amorphous HfO2 with 6.7 OH/nm², reaction [C4H9S]* + HfCpCl3 → Cl* + [C4H9S]Hf(C5H5)Cl2 (HfCpCl3 = trichloro(cyclopentadienyl)hafnium) at a full inhibitor layer of butanethiol (bound by BuSH + OH* → C4H9S* + H2O; 3.3 per nm²), 1.19 nm² cell by optB88-vdW//r2SCAN+rVV10 (remark: not checked against measurements; in the adsorbed product the ligand only bridges to the surface; one patch of a glass that a learned potential made) -> energy of the adsorbed products relative to the separated reactants -0.66 eV